Simulation summary

Task: estimate the r2SCAN+rVV10 result for PaIBr$_6$ [C2/m].
Answer: average Pa Bader charge 2.41 e, average I Bader charge 0.26 e and average Br Bader charge -0.45 e

Q: What does DFT-r2SCAN give for the Sc-Mg compound ScMg$_2$ [P6/mmm]?
A: The total magnetic moment per atom is 0.19 μ_B/atom.